Calculated properties

With rSCAN, we obtain for CrVO4 [Imma, no. 74] a net magnetic moment of 0.50 μB per atom.